Computed values

Calculations on the (112) surface of AgCuHgGeTe4 (I-4) (ending in AgCuHgGe over Te) with r2SCAN+rVV10 yield a work function φ of 4.55 eV.
Calculations on the (011̄2) facet of NaMn(CN)₃ (R3̄) (outermost layer N, subsurface NaC) with r2SCAN yield a work function φ of 5.12 eV.
Calculations on Sc on Hf's site next to Ta on Hf's site in HfO2 (Pca21) with r2SCAN yield a metastable (2−/3−) level relative to the valence band maximum of 4.63 eV.
With r2SCAN, we obtain for the (201̄) facet of Y₂CuGa₂ (C2/m) (outermost layer Y, subsurface YGa) a surface energy of 0.96 J m-2.
Calculations on the (100) facet of Ba₂Hf₃O₈ (C2/m) (outermost layer Ba, subsurface 4 O, from the bulk band edges) with HSE06 yield an electron affinity χ of -1.76 eV.
With r2SCAN, we obtain for W in dilute solid solution in cubic tantalum nitride (remark: it replaces Ta) a dissolution energy at saturation of 1.75 eV and a volume difference relative to the pure host of -1.0 Å³ per solute atom.
With HSE06, we obtain for the (112̄0) facet of Sr₂BiIrO₆ (R3̄) (outermost layer O, subsurface O and O, from the bulk band edges) an electron affinity χ of 4.01 eV.
Calculations on a sodium antisite on the lutetium site (Na_Lu) in NaLuS₂ (sodium lutetium sulfide) (R3̄m) (growth conditions most conducive to defect formation) with r2SCAN with HSE06 band edges (remark: further charges may be stable) yield an E_f(q = 0, E_F = E_VBM) of 2.06 eV, an E_f(q = -1, E_F = E_VBM) of 2.31 eV and an E_f(q = -2, E_F = E_VBM) of 3.11 eV.
Calculations on the (010) surface of AgCrP2S6 (P2/c) (ending in Ag over 2 S, from the bulk band edges) with r2SCAN+rVV10 yield an ionisation energy of 5.80 eV.
With HSE06, we obtain for a zinc–magnesium defect pair (Zn_Ga–Mg_Ga) in GaAs (gallium arsenide) a binding energy (positive means attraction) for Fermi energy at mid-gap of -0.29 eV and a binding energy (positive means attraction) for Fermi energy at the conduction band edge of -0.29 eV.
Calculations on the (111) facet of Sr₂CaSn₅ (Cmcm) (outermost layer Ca, subsurface Sr) with r2SCAN yield a work function φ of 3.11 eV.
With r2SCAN+rVV10 with HSE06 band edges, we obtain for strontium replacing gold (Sr_Au) in Au₂(SeO₃)₂(SeO₄) (Cmc2₁) (remark: further charges may be stable) a number of singly occupied orbitals in the 0 charge state of 1 and a number of singly occupied orbitals in the -1 charge state of 0.00.
With r2SCAN, we obtain for the (100) facet of Na₃AlS₃ (P2₁/c) (outermost layer S, subsurface Na) an outward displacement of the outermost S atoms relative to the slab centre of -0.04 angstrom.
With r2SCAN+U, we obtain for orthorhombic GdTiO₃ a mean atomic volume of 11.9 Å³ per atom.
With r2SCAN, we obtain for the (011) facet of Rh₃PtGe₄ (Pm) (outermost layer 2 Ge, subsurface RhPt) a work function φ of 4.44 eV.
With PBE0, we obtain for a lithium–lithium defect pair (Li_Zn–Li_Zn) in InGaZnO₄ (IGZO) (P2/m) (ordered alloy phase) (remark: the host may rearrange around Li_Zn–Li_Zn(0)) a binding energy (positive means attraction) for (Li_Zn–Li_Zn)× from Li_Zn× + Li_Zn× of 0.31 eV.